{"compound": "Al4SnO8", "space_group": "C2/m, #12", "method": "r2SCAN", "remark": "doubtful", "mh* (harmonic average over directions) [m₀]": 3.951}
{"compound": "CaIn2PbIBr5", "space_group": "P1, #1", "method": "r2SCAN", "remark": "doubtful", "mh* (harmonic average over directions) [m₀]": 2.770}